crystal, space group, method, remark, result
H in Rh with 1000 ppm Ti at 145 °C and +1.5 GPa, -, PBE with harmonic transition-state theory and trapping, positive pressure is hydrostatic tension, log10 of the effective diffusion coefficient in m² s⁻¹ -12.01; base-10 logarithm of the permeability coefficient in mol/(m s Pa^½) -14.72
GdZrP, I4/mmm, DFT (r2SCAN), -, magnetization M 0.00 μB per atom
TlPbPO4, Pnma, DFT (r2SCAN), -, CBM effective mass 0.95 m0
Na2BaSrAs2, #129, r²SCAN+rVV10, -, E_form -1.05 eV atom⁻¹